Calculated properties

Compound & Case & Functional & Remark & ¹⁷O quadrupolar coupling constant C_Q [MHz] \\
\hline
amorphous InGaZnO4 of low density (4.75 g/cm³) & O atom (bonded to 1 In and 2 Ga at 1.84 to 2.18 Å), defect-free, quenched sample 2 & HSE06 on r2SCAN geometries & such values missed their lab check; a learned potential made the glass & 4.26 \\